Calculated properties

| compound | space group | system | method | remark | surface energy σ [J m-2] |
|---|---|---|---|---|---|
| hexagonal trinickel nitride | - | (11-20) face, 9.1 Å film | GAM | doubtful: it includes the strain energy of another functional's geometry | 1.6 |
| HfFeIrGa | F-43m | (110) surface, 4.3 Å film | DFT (r2SCAN) | - | 1.8 |